Calculated properties

Compound & Space group & Theory & Result \\
\hline
CuNi2F6 & P4_2/mnm, #136 & r2SCAN+U & cell volume per atom 11 Å³ per atom \\
Zr2Rh3Cu & P-3m1 & DFT (r2SCAN) & ratio of absorption cross-section to particle volume for a small sphere suspended in water at wavelengths of 400 to 700 nm 11 μm²/μm³; ratio of absorption cross-section to particle volume for a small sphere suspended in water at wavelengths of 700 to 1350 nm 5.2 μm²/μm³ \\
Sn2GeTe3 & Pm, #6 & r2SCAN+rVV10 shifted to the HSE06 gap & calculated E_onset − E_g 0.27 eV; direct absorption onset at α = 10 μm⁻¹ 0.94 eV; linear absorption coefficient (direct transitions, 589 nm) 120 per μm; ideal solar cell efficiency for a 0.5 μm thick absorber with direct absorption only 4.0 % \\
YAg2Ge2 & I4/mmm, #139 & DFT (r2SCAN) & unscreened plasma energy of the conduction electrons 4.33 eV; smallest principal Drude plasma energy ħω_p 3.96 eV; ħω of the lowest plasmon 14.45 eV; −ε′/ε″ (633 nm) 0.06; α_s (opaque sample) 45 %; light transmittance τ_v of a 10 nm layer 32 % \\
Ni8Sn2Sb & Immm, #71 & DFT (r2SCAN) & average Ni Bader charge -0.16 e; average Sn Bader charge 0.50 e; average Sb Bader charge 0.28 e \\
Zr(HPO3)2 & P-3, #147 & r2SCAN+rVV10 & electron effective mass for density of states calculations 1.4 m_e; effective density of states for electrons at T = 300 K 4.2e+19 per cm³; spacing of the two lowest CBs 0.24 eV; m_h* 2.8 m_e; density of states effective mass of holes 4.7 m_e; valence band effective density of states N_v at 300 K 2.5e+20 per cm³ \\
C4H3N3O & Pna2_1, #33 & r2SCAN+rVV10 & principal EFG component V_zz at the O site 12.7 ×10²¹ V/m²; O quadrupolar asymmetry parameter η_Q 0.55; absolute value of the nuclear quadrupole coupling constant of oxygen 7.84 MHz; highest O NQR frequency 2.23 MHz \\
AlV4Se8 & F-43m & DFT (r2SCAN) & shear modulus 41.0 GPa; tensile modulus 102 GPa; transverse contraction ratio 0.25; ρ_calc 5.39 g/cm^3; bulk modulus B 67.8 GPa; elastic anisotropy index Aᵁ 0.13 \\